formula  space group  system  functional  result
CsB2C4N(1 0 0) slab  #38  -  r²SCAN+rVV10  E_surf 0.35 J/m2
Ta8Si4BiSb3  #97  -  r2SCAN  density ρ 10.42 g/cm³; energy above the lowest-energy combination of other phases 828 meV/atom; E_coh 5.43 eV/atom; DOS at E_F 0.59 per eV per atom
Ni3Th(2 0 1) slab  #51  no spin  r²SCAN+rVV10  workfunction 3.73 eV
Lu3Ba4HO7I2  #107  -  PBEsol, at the ground state's structure  Ce(III) 5d level depth below E_C (est.) 0.81 eV